{"formula": "Zr3Ti3In2C2", "sg": "#115", "case": "+1.5% (001) biaxial strain", "xc": "r²SCAN", "mean density of states in a window of roughly ±0.2 eV centred on EF [states/eV per atom]": 0.651}
{"formula": "MgScAlO4", "sg": "#160", "case": "under uniaxial strain of +0.8% in the [11-20] direction", "xc": "LAK", "calculated band gap Eg [eV]": 5.29}